Simulation summary

gas-phase ion-pair formation e⁻ + Ta(NtBu)(NEt2)2 → Ta(NtBu)(NEt2)⁻ + NEt2⁺ (rearranged) + e⁻ by ωB97M-V//ωB97X-D3(BJ) (remark: not checked against measurements) → 0 K thermochemical threshold energy 8.36 eV
InH⁺ + Br + 2e⁻ channel in electron ionization of gaseous InHBr by PBE0-D3(BJ)//ωB97X-D3(BJ) (remark: not checked against measurements) → 0 K thermochemical threshold energy 10.23 eV
SiHFI⁺ + F + 2e⁻ channel in electron ionization of gaseous SiHF2I by CCSD(T)//ωB97X-D3(BJ) (remark: not checked against measurements) → 0 K thermochemical threshold energy 14.40 eV
the gas-phase dissociative electron attachment e⁻ + Ru(acac)(CO)2 → Ru(acac)(CO)⁻ + CO, acac: acetylacetonato by PBE0-D3(BJ)//ωB97X-D3(BJ) (remark: not checked against measurements; a ground state's spin is unsure) → 0 K thermochemical threshold energy 1.27 eV
the gas-phase dissociative electron attachment e⁻ + TaF5(AsH3) → TaF5⁻ + AsH3 by B2GP-PLYP-D3(BJ)//ωB97X-D3(BJ) (remark: not checked against measurements) → 0 K thermochemical threshold energy -0.52 eV
N2H⁺ + N + 2e⁻ channel in electron ionization of gaseous HN3, parent molecule: hydrazoic acid by PBE0-D3(BJ)//ωB97X-D3(BJ) → 0 K thermochemical threshold energy 13.05 eV
gas-phase ion-pair formation e⁻ + SiMe2I → SiMe2⁺ + I⁻ + e⁻ by r2SCAN-D4//ωB97X-D3(BJ) (remark: not checked against measurements) → 0 K thermochemical threshold energy 7.15 eV
dissociative electron attachment to gas-phase W(OH)3 forming OH⁻ and W(OH)2 by PBE0-D3(BJ)//ωB97X-D3(BJ) (remark: not checked against measurements; a ground state's spin is unsure) → 0 K thermochemical threshold energy 2.83 eV
gas-phase ion-pair dissociation e⁻ + MnS2 → MnS⁺ + S⁻ + e⁻ by ωB97M-V//ωB97X-D3(BJ) (remark: not checked against measurements; spin-contaminated) → 0 K thermochemical threshold energy 8.82 eV
dissociative electron attachment to gas-phase RhHF2 yielding F⁻ and RhHF by B2GP-PLYP-D3(BJ)//ωB97X-D3(BJ) (remark: not checked against measurements) → 0 K thermochemical threshold energy 0.50 eV
gas-phase ion-pair formation e⁻ + MoCl4(OMe) → MoCl3(OMe)⁺ + Cl⁻ + e⁻ by r2SCAN-D4//ωB97X-D3(BJ) (remark: not checked against measurements) → 0 K thermochemical threshold energy 6.87 eV
gas-phase dissociative ionization e⁻ + SiCl3(NEt2) → SiCl2(NEt2) + Cl⁺ + 2 e⁻ by ωB97M-V//ωB97X-D3(BJ) (remark: not checked against measurements) → 0 K thermochemical threshold energy 17.81 eV
the gas-phase ion-pair formation e⁻ + Cu(hfac)(vtms) → Cu(vtms)⁺ (rearranged) + hfac⁻ + e⁻, hfac: hexafluoroacetylacetonato, vtms: vinyltrimethylsilane by PBE0-D3(BJ)//ωB97X-D3(BJ) (remark: not checked against measurements) → 0 K thermochemical threshold energy 6.53 eV
gas-phase dissociative electron attachment e⁻ + GeMe2Et → GeMeEt + CH3⁻ by ωB97M-V//ωB97X-D3(BJ) (remark: not checked against measurements) → 0 K thermochemical threshold energy 1.96 eV
dissociative electron attachment to gas-phase OsOCl3 yielding O⁻ and OsCl3 by CCSD(T)//ωB97X-D3(BJ) (remark: not checked against measurements; some of this molecule's thresholds have a large triples correction) → 0 K thermochemical threshold energy 3.76 eV
the gas-phase dissociative electron attachment e⁻ + PHBr → PH + Br⁻ by ωB97M-V//ωB97X-D3(BJ) (remark: not checked against measurements) → 0 K thermochemical threshold energy -0.50 eV